r2SCAN predicts that BaSr9Ca2 (space group P4/mmm) has a mean Bader basin volume (Ba) of 51.7 Å³, a mean Bader basin volume (Sr) of 50.8 Å³ and a mean Bader basin volume (Ca) of 79.3 Å³.
r2SCAN+U gives Zn2Mn(PO4)2 (space group P21/c) a mean Bader basin volume (Zn) of 10.6 Å³, a mean Bader basin volume (Mn) of 10.3 Å³, a mean Bader basin volume (P) of 2.8 Å³ and a mean Bader basin volume (O) of 15.5 Å³.
r2SCAN+rVV10 gives intermetallic SrPd2Bi2 (space group C2/m) a mean Bader basin volume (Sr) of 21.1 Å³, a mean Bader basin volume (Pd) of 23.2 Å³ and a mean Bader basin volume (Bi) of 30.3 Å³.
r2SCAN gives Ta4Cr2Al3C3 (space group C2/c) a mean Bader basin volume (Ta) of 14.7 Å³, a mean Bader basin volume (Cr) of 11.4 Å³, a mean Bader basin volume (Al) of 16.1 Å³ and a mean Bader basin volume (C) of 10.6 Å³.
r2SCAN+U gives Co3O2F4 (space group P21/c) a mean Bader basin volume (Co) of 8.2 Å³, a mean Bader basin volume (O) of 12.5 Å³ and a mean Bader basin volume (F) of 11.9 Å³.
r2SCAN predicts that palladium silver selenide (Pd12Ag6Se) (space group R-3) has a mean Bader basin volume (Pd) of 15.8 Å³, a mean Bader basin volume (Ag) of 15.3 Å³ and a mean Bader basin volume (Se) of 16.7 Å³.
r2SCAN+rVV10 predicts that bismuth indium sulfide (Bi3InS6) (space group R3m) has a mean Bader basin volume (Bi) of 22.0 Å³, a mean Bader basin volume (In) of 16.5 Å³ and a mean Bader basin volume (S) of 28.3 Å³.
r2SCAN+rVV10 predicts that C9H24CoNP2S (space group P-1) has a mean Bader basin volume (N) of 15.7 Å³, a mean Bader basin volume (H) of 6.7 Å³, a mean Bader basin volume (Co) of 9.1 Å³, a mean Bader basin volume (C) of 11.5 Å³, a mean Bader basin volume (P) of 9.4 Å³ and a mean Bader basin volume (S) of 26.9 Å³.
r2SCAN predicts that intermetallic V5Mn4Pd (space group P4/mmm) has a mean Bader basin volume (V) of 11.5 Å³, a mean Bader basin volume (Mn) of 14.8 Å³ and a mean Bader basin volume (Pd) of 19.2 Å³.
r2SCAN gives Cu2AuSnSe4 (space group I-42m) a mean Bader basin volume (Cu) of 15.1 Å³, a mean Bader basin volume (Au) of 26.1 Å³, a mean Bader basin volume (Sn) of 22.1 Å³ and a mean Bader basin volume (Se) of 27.8 Å³.
r2SCAN predicts that lutetium copper antimonide (LuCuSb2) (space group P4/nmm) has a mean Bader basin volume (Lu) of 15.7 Å³, a mean Bader basin volume (Cu) of 14.9 Å³ and a mean Bader basin volume (Sb) of 28.7 Å³.
r2SCAN+rVV10 gives rubidium calcium lead bromide (Rb3Ca2PbBr9) (space group P-3m1) a mean Bader basin volume (Rb) of 34.7 Å³, a mean Bader basin volume (Ca) of 13.1 Å³, a mean Bader basin volume (Pb) of 23.4 Å³ and a mean Bader basin volume (Br) of 44.5 Å³.